Compound	Case	Method	CQ(¹¹⁵In) [MHz]	Quadrupolar asymmetry parameter ηQ	Atomic spin population (Voronoi partitioning) [electrons]	Atomic s spin population ρs (PAW sphere) [electrons]	l = 1 component of the spin population in the atom's PAW sphere [electrons]
bixbyite In2O3	Ti–O complex (Ti_In–O_i), charge +2, spin 1/2, on the In site with 6 O at a mean 2.19 Å, about C1 symmetry, nucleus: In with 6 O at 2.08 to 2.29 Å, 3.21 Å from the atom with the most spin	HSE06	177	0.16	-0.001	-0.001	-0.001